A vacancy of Ga next to a vacancy of O in beta-Ga2O3 (C2/m) (charge 0, spin 1/2, on the Ga site with 4 O at a mean 1.84 Å and the O site with 3 Ga at a mean 1.91 Å, about Cs symmetry, nucleus: Ga with 4 O at 1.81 to 1.89 Å, 3.29 Å from the atom with the most spin, mean of 2 alike) was studied in PBEsol on HSE06 geometries, where its ⁶⁹Ga nuclear quadrupole coupling eQV_zz/h equals 17.3 MHz and its Voronoi spin population of the atom equals -0.001 electrons.
Within PBEsol on HSE06 geometries, the boron-nitrogen pair (B_Ga–N_i) in wurtzite gallium nitride (No. 186) (charge +1, spin 1, about Cs symmetry, nucleus: Ga with 4 N at 1.93 to 1.96 Å, 4.27 Å from the atom with the most spin, mean of 2 alike) is found to have a ⁶⁹Ga nuclear quadrupole coupling eQV_zz/h of 6.82 MHz and a Voronoi spin population of the atom of 0.010 electrons.